DFT results

A neutral F interstitial in RuO2 (P42/mnm) (24-atom cell) was studied in PBEsol, where its electronic DOS in a window of about ±0.4 eV centered on the Fermi energy equals 0.630 states/eV per atom. Within r2SCAN+D3(BJ), an antimony-for-tellurium substitution (Sb_Te) in Hf₂SSe₂Te (P3m1, no. 156) (1 in 4) (remark: doubtful: the average over energy may be far from the value at the Fermi level itself, and can even change the other way) is found to have an electronic DOS in a window of about ±0.4 eV centered on the Fermi energy of 0.172 states/eV per atom. Within LDA, a zinc-for-iron substitution (Zn_Fe) in Ni₃Fe (I4/mmm, no. 139) (20% Zn) is found to have an electronic DOS in a window of about ±0.4 eV centered on the Fermi energy of 1.082 states/eV per atom, a spin polarization near the Fermi level of -51.23 %, a M_tot per cell of 19.13 μ_B and a maximum atom-resolved spin moment of 2.778 μ_B. Within PBE, Fe2P-type Pt₂Ge is found to have an electronic DOS in a window of about ±0.4 eV centered on the Fermi energy of 0.222 states/eV per atom.